Simulation summary

According to r2SCAN, an O atom (bonded to 1 Ga and 2 Zn; 3.15 Å from the defect) at interstitial H (charge -1; as H on metal; nearest metals Zn at 1.6 Å, Ga at 1.9 Å, Ga at 2.9 Å, Ga at 2.9 Å and Ga at 3.0 Å) in amorphous Ga-Zn oxide (Ga:Zn = 2:1) (remark: such values missed their lab check; a learned potential made the glass; usually not the lowest form at this charge) has an electric quadrupole coupling constant C_Q of the O-17 nucleus of 4.73 MHz and an asymmetry η<sub>Q</sub> of the quadrupole coupling tensor of 0.54.
At the LAK on r2SCAN geometries level, an O atom (bonded to 3 Ga at 1.87 to 1.93 Å) in a-InGaO (In:Ga = 1:5) (non-defective cell, melt-quench realization 8) (remark: such values missed their lab check; a learned potential made the glass) shows an electric quadrupole coupling constant C_Q of the O-17 nucleus of 6.91 MHz.
According to LAK on r2SCAN geometries, an O atom (bonded to 2 In and 2 Zn; 2.81 Å from the defect) at interstitial H (charge +1; as a hydroxyl; nearest metals Ga at 2.4 Å, Zn at 2.4 Å, Zn at 2.7 Å, In at 3.0 Å and In at 3.2 Å) in amorphous oxide with a metal composition of In:Ga:Zn = 3:1:1 (remark: such values missed their lab check; a learned potential made the glass) has an electric quadrupole coupling constant C_Q of the O-17 nucleus of 1.72 MHz.
At the HSE06 on r2SCAN geometries level, an O atom (bonded to 2 Ga and 1 Zn; 2.58 Å from the defect) at interstitial H (charge -1; as a hydroxyl; nearest metals Ga at 2.5 Å, Zn at 2.5 Å, Ga at 2.5 Å, Ga at 2.5 Å and Ga at 2.7 Å) in amorphous oxide with a metal composition of In:Ga:Zn = 1:4:1 (remark: such values missed their lab check; a learned potential made the glass; metals trap two of the electrons, and in HSE06 such forms are almost never as stable as charge +1; includes a lasting rearrangement of the glass) shows an electric quadrupole coupling constant C_Q of the O-17 nucleus of 5.56 MHz.